Computed values

Calculations on monoclinic Mg8Ga2Ge [C2/m, monoclinic] with DFT-r2SCAN yield a CIE L* of 87, an a* value of 0.00, a b* (CIELAB color) of -2 and a C* of 2. Calculations on TiSnSe2 [P63/mmc] with DFT-r2SCAN yield a CIE L* of 76, an a* value of -5, a b* (CIELAB color) of 16 and a C* of 17. With r2SCAN+rVV10, we obtain for rhombohedral CdIn4Sb4S [R3m, rhombohedral] a CIE L* of 70, an a* value of 0.00, a b* (CIELAB color) of 5 and a C* of 5. With DFT-r2SCAN, we obtain for hexagonal Pd2Pt6Cu [P-6m2, hexagonal] a CIE L* of 87, an a* value of 2, a b* (CIELAB color) of 2 and a C* of 3. Calculations on hexagonal Hf6CuIn2 [P-62m, hexagonal] with DFT-r2SCAN yield a CIE L* of 79, an a* value of -1, a b* (CIELAB color) of 6 and a C* of 6. With DFT-r2SCAN, we obtain for orthorhombic ordered Hf1.5Zr0.5Ni [Fmm2, orthorhombic] a CIE L* of 82, an a* value of 0.00, a b* (CIELAB color) of 6 and a C* of 6. Calculations on Y3AuGa3Ge2 [P-62m] with DFT-r2SCAN yield a CIE L* of 78, an a* value of 1, a b* (CIELAB color) of -5 and a C* of 5. Calculations on MgNi3Ga2 [P6/mmm] with DFT-r2SCAN yield a CIE L* of 79, an a* value of 3, a b* (CIELAB color) of 7 and a C* of 7. Calculations on hexagonal ScZn2 [P6_3/mmc, hexagonal] with DFT-r2SCAN yield a CIE L* of 79, an a* value of -2, a b* (CIELAB color) of 13 and a C* of 13. With DFT-r2SCAN, we obtain for Y2RhCu3Ge4 [P-4m2] a CIE L* of 77, an a* value of 2, a b* (CIELAB color) of -1 and a C* of 2. With DFT-r2SCAN, we obtain for Y2CuAu3Ge4 [P-4m2] a CIE L* of 79, an a* value of -1, a b* (CIELAB color) of 2 and a C* of 2. With DFT-r2SCAN, we obtain for cubic Ni7Pt [Fm-3m, cubic] a CIE L* of 87, an a* value of -1, a b* (CIELAB color) of -1 and a C* of 1.